Al4B6O15 (space group R3) (at 600 K) was studied in DFT-r2SCAN, where its κ_L ∥ a (within one 100 nm grain) equals 3.6 W m-1 K-1, its b-axis lattice thermal conductivity of a single 100 nm grain equals 3.6 W m-1 K-1 and its phonon thermal conductivity in the c direction inside one 100 nm grain equals 7.6 W m-1 K-1.
nalipoite (NaLi2PO4) (at 300 K) was studied in DFT-r2SCAN, where its κ_L ∥ a (within one 100 nm grain) equals 2.4 W m-1 K-1, its b-axis lattice thermal conductivity of a single 100 nm grain equals 5.2 W m-1 K-1 and its phonon thermal conductivity in the c direction inside one 100 nm grain equals 3.1 W m-1 K-1.